- rhombohedral intermetallic LaMgZn₁₇ (R3m): DFT-r2SCAN real dielectric function ε1(633 nm) -18, imaginary part of the relative permittivity at 633 nm 40
- tetragonal intermetallic BaSc₄In₅ (P4/mmm): DFT-r2SCAN real dielectric function ε1(633 nm) -2.3, imaginary part of the relative permittivity at 633 nm 19
- tetragonal intermetallic YSc₄Zn₅ (P4/mmm): DFT-r2SCAN real dielectric function ε1(633 nm) 1.9, imaginary part of the relative permittivity at 633 nm 17
- monoclinic intermetallic Cu₃Au₇ (C2/m): DFT-r2SCAN real dielectric function ε1(633 nm) -8.9, imaginary part of the relative permittivity at 633 nm 6.5